Calculated properties

## amorphous Ga2O3, O atom (bonded to 3 Ga at 1.85 to 1.93 Å) (the higher in coupling of 2 such), defect-free, quenched sample 3
DFT-r2SCAN results
remark: such values missed their lab check; a learned potential made the glass
quadrupole coupling C_Q of ¹⁷O: 5.87 MHz
field-gradient asymmetry η: 0.28

## low-density amorphous InGaZnO₄ (4.75 g/cm³), O atom (bonded to 2 In and 1 Ga; 3.42 Å from the defect) at an O vacancy (charge 0; the missing O was bonded to 1 In, 2 Ga and 1 Zn; nearest metals Ga at 1.6 Å, In at 2.1 Å, Ga at 2.2 Å, Zn at 2.5 Å and Ga at 2.9 Å)
LAK on r2SCAN geometries results
remark: such values missed their lab check; a learned potential made the glass
quadrupole coupling C_Q of ¹⁷O: 5.73 MHz

## non-crystalline In-Ga oxide of metal composition In:Ga = 1:1, O atom (bonded to 2 In and 1 Ga; 2.68 Å from the defect) at an O vacancy holding one H (charge +1; as H on metal; the missing O was bonded to 1 In and 3 Ga; nearest metals Ga at 1.8 Å, In at 2.0 Å, Ga at 2.5 Å, Ga at 2.7 Å and Ga at 3.0 Å)
LAK on r2SCAN geometries results
remark: such values missed their lab check; a learned potential made the glass
quadrupole coupling C_Q of ¹⁷O: 5.36 MHz

## amorphous In-Ga-Zn oxide (In:Ga:Zn = 1:3:6), O atom (bonded to 1 In and 3 Zn at 1.98 to 2.09 Å), defect-free, quenched sample 1
r2SCAN with semicore states results
remark: such values missed their lab check; a learned potential made the glass; the sign means little, as η is near 1
quadrupole coupling C_Q of ¹⁷O: 1.87 MHz

## a-InGaZnO (In:Ga:Zn = 4:2:3), O atom (bonded to 2 In and 2 Zn; 2.58 Å from the defect) at an O vacancy holding two H (charge 0; as two H on metals; the missing O was bonded to 3 In; nearest metals In at 1.9 Å, In at 2.2 Å, In at 2.3 Å, Zn at 2.9 Å and Zn at 3.2 Å)
HSE06 on r2SCAN geometries results
remark: such values missed their lab check; a learned potential made the glass
quadrupole coupling C_Q of ¹⁷O: 2.07 MHz

## a-InGaZnO (In:Ga:Zn = 1:3:2), O atom (bonded to 1 In and 2 Ga; 3.08 Å from the defect) at interstitial H (charge -1; as H on metal; nearest metals In at 1.8 Å, Ga at 2.7 Å, Ga at 2.7 Å, Zn at 2.8 Å and Zn at 2.9 Å)
LAK on r2SCAN geometries results
remark: such values missed their lab check; a learned potential made the glass; usually not the lowest form at this charge
quadrupole coupling C_Q of ¹⁷O: 4.67 MHz

## non-crystalline In-Ga oxide of metal composition In:Ga = 3:1, O atom (bonded to 1 In and 2 Ga; 1.71 Å from the defect) at interstitial H (charge +1; as a hydroxyl; nearest metals In at 2.5 Å, In at 2.7 Å, In at 2.7 Å, Ga at 2.8 Å and Ga at 2.9 Å)
HSE06 on r2SCAN geometries results
remark: such values missed their lab check; a learned potential made the glass; includes a lasting rearrangement of the glass
quadrupole coupling C_Q of ¹⁷O: -3.66 MHz

## a-InGaZnO (In:Ga:Zn = 3:1:2), O atom (bonded to 1 In, 1 Ga and 1 Zn; 2.71 Å from the defect) at an O vacancy holding one H (charge -1; as H on metal; the missing O was bonded to 1 In, 1 Ga and 2 Zn; nearest metals Zn at 1.9 Å, Ga at 1.9 Å, Zn at 2.4 Å, In at 3.2 Å and Ga at 3.4 Å)
LAK on r2SCAN geometries results
remark: such values missed their lab check; a learned potential made the glass; it may ionize in a larger cell; metals trap two of the electrons, and in HSE06 such forms are almost never as stable as charge +1
quadrupole coupling C_Q of ¹⁷O: 5.18 MHz

## a-InGaZnO (In:Ga:Zn = 2:1:3), O atom (bonded to 3 Zn at 1.93 Å), defect-free, quenched sample 2
DFT-r2SCAN results
remark: such values missed their lab check; a learned potential made the glass
quadrupole coupling C_Q of ¹⁷O: -1.90 MHz
field-gradient asymmetry η: 0.61

## a-InGaZnO (In:Ga:Zn = 1:1:4), O atom (bonded to 3 Ga; 3.19 Å from the defect) at an O vacancy (charge 0; the missing O was bonded to 1 In, 1 Ga and 1 Zn; nearest metals Ga at 1.4 Å, Zn at 1.5 Å, In at 2.8 Å, Ga at 3.3 Å and Zn at 3.5 Å)
LAK on r2SCAN geometries results
remark: such values missed their lab check; a learned potential made the glass
quadrupole coupling C_Q of ¹⁷O: 4.68 MHz

## non-crystalline In-Zn oxide of metal composition In:Zn = 1:2, O atom (bonded to 2 In and 2 Zn; 2.44 Å from the defect) at interstitial H (charge -1; as H on metal; nearest metals Zn at 1.5 Å, In at 2.2 Å, Zn at 2.5 Å, In at 2.6 Å and Zn at 2.8 Å)
DFT-r2SCAN results
remark: such values missed their lab check; a learned potential made the glass; usually not the lowest form at this charge; includes a lasting rearrangement of the glass
quadrupole coupling C_Q of ¹⁷O: -2.56 MHz
field-gradient asymmetry η: 0.88

## a-InGaZnO (In:Ga:Zn = 2:2:1), O atom (bonded to 1 Ga and 2 Zn; to 2 Ga and 2 Zn without the defect; 3.03 Å from the defect) at interstitial H (charge -1; as H on metal; nearest metals Ga at 1.6 Å, Ga at 2.4 Å, Zn at 2.5 Å, Zn at 3.0 Å and In at 3.5 Å)
HSE06 on r2SCAN geometries results
remark: such values missed their lab check; a learned potential made the glass; usually not the lowest form at this charge; includes a lasting rearrangement of the glass
quadrupole coupling C_Q of ¹⁷O: 4.01 MHz

## a-InGaZnO (In:Ga:Zn = 3:1:1), O atom (bonded to 2 In and 2 Zn; to 2 In and 1 Zn without the defect; 2.79 Å from the defect) at interstitial H (charge -1; as H on metal; nearest metals Zn at 1.7 Å, In at 1.9 Å, Zn at 2.3 Å, In at 2.7 Å and In at 3.3 Å)
DFT-r2SCAN results
remark: such values missed their lab check; a learned potential made the glass; usually not the lowest form at this charge; includes a lasting rearrangement of the glass
quadrupole coupling C_Q of ¹⁷O: 2.84 MHz
field-gradient asymmetry η: 0.46

## a-InGaZnO (In:Ga:Zn = 4:1:1), O atom (bonded to 3 In and 1 Ga at 1.93 to 2.20 Å), defect-free, quenched sample 3
DFT-r2SCAN results
remark: such values missed their lab check; a learned potential made the glass
quadrupole coupling C_Q of ¹⁷O: 3.11 MHz
field-gradient asymmetry η: 0.69

## a-InGaZnO (In:Ga:Zn = 2:1:2), O atom (bonded to 3 In and 1 Zn; 2.75 Å from the defect) at an O vacancy (charge 0; the missing O was bonded to 1 In, 1 Ga and 1 Zn; nearest metals Ga at 1.6 Å, Zn at 1.6 Å, In at 2.0 Å, In at 3.5 Å and Ga at 3.6 Å)
LAK on r2SCAN geometries results
remark: such values missed their lab check; a learned potential made the glass
quadrupole coupling C_Q of ¹⁷O: 2.04 MHz

## a-InGaZnO (In:Ga:Zn = 1:1:2), O atom (of a hydroxyl; neighbours Zn at 2.03 Å (which has 4 O), Zn at 2.11 Å (5 O), In at 2.18 Å (6 O); H at 0.983 Å; 0.98 Å from the defect) at interstitial H (charge +1; as a hydroxyl; nearest metals In at 2.5 Å, Zn at 2.5 Å, Zn at 2.5 Å, Ga at 2.9 Å and In at 3.2 Å)
LAK on r2SCAN geometries results
remark: such values missed their lab check; a learned potential made the glass
quadrupole coupling C_Q of ¹⁷O: -5.78 MHz
field-gradient asymmetry η: 0.30